Calculated properties

| Crystal | Case | Functional | Remark | ¹⁷O quadrupolar coupling constant C_Q [MHz] | EFG asymmetry parameter η |
|---|---|---|---|---|---|
| InGaZnO₄ (amorphous, low density, 5.53 g/cm³) | O atom (bonded to 1 In and 2 Ga at 1.82 to 2.18 Å), defect-free, quenched sample 1 | r²SCAN | such values missed their lab check; a learned potential made the glass | 4.98 | 0.52 |